First-principles data

Formula	Symmetry	Case	Functional	Remark	Result
Zn₂HgBeMg₂Te₃S₃	P1	-	LDA	doubtful: it includes the strain energy of another functional's geometry	formation energy -0.71 eV atom⁻¹
HfMoWC2	R3m	on the lattice of HfTiWC2	HSE06	-	density of states within about 0.2 eV of the Fermi energy 0.538 states/eV per atom